- 1:1 reaction of aqueous [WO$_4$]²⁻ with dissolved C$_2$H$_2$O$_4$ yielding [WO$_2$(C$_2$O$_4$)(OH)$_2$]²⁻, ligand, in any protonation state: oxalate: ωB97M-V/SMD//B3LYP-D4 with 12 explicit outer waters (remark: not checked against measurements, and ωB97M-V/SMD's mean absolute error on binding constants is 1.8 log units) log10 of the equilibrium constant at 25 °C 12.6, standard Gibbs energy of reaction at 25 °C -72.1 kJ/mol
- aqueous conversion of TaO(OH)$_3$(H$_2$O)$_2$, NCS⁻ and H⁺ into Ta(NCS)(OH)$_4$(H$_2$O) plus H$_2$O, ligand, in any protonation state: thiocyanate: ωB97M-V/SMD//B3LYP-D4 with no outer waters and a literature proton hydration energy (remark: not checked against measurements, and ωB97M-V/SMD's mean absolute error on binding constants is 8.1 log units) log10 of the equilibrium constant at 25 °C 6.2, standard Gibbs energy of reaction at 25 °C -35.4 kJ/mol
- aqueous ligand substitution [TiCl(OH)$_3$(H$_2$O)$_2$] + H⁺ + Cl⁻ → [TiOCl$_2$(H$_2$O)$_3$] + H$_2$O: DLPNO-CCSD(T)/CBS//B3LYP-D4 plus ωB97M-V/SMD solvation with no outer waters and a literature proton hydration energy (remark: not checked against measurements, and ωB97M-V/SMD's mean absolute error on binding constants is 8.1 log units; a structure keeps a stray imaginary mode) log10 of the equilibrium constant at 25 °C 15.7
- exchange equilibrium [TiO(C$_2$O$_4$)(OH)$_2$]^2- + C$_2$H$_2$O$_4$ <=> [Ti(C$_2$O$_4$)$_2$(OH)$_2$]^2- + H$_2$O in aqueous medium, ligand, in any protonation state: oxalate: ωB97M-V/SMD//B3LYP-D4 with 12 explicit outer waters plus a DLPNO-CCSD(T) correction found without them (remark: not checked against measurements, and ωB97M-V/SMD's mean absolute error on binding constants is 1.8 log units) log10 of the equilibrium constant at 25 °C 10.2